Computed values

| Compound | Symmetry | Functional | E_form [eV per atom] |
|---|---|---|---|
| TiV₃O₈ | Cmmm, orthorhombic | PBEsol | -2.59 |
| Ga₂SeS | P6̄m2, hexagonal | PET-OMAD-S+D3(BJ) (machine-learned potential) | -0.62 |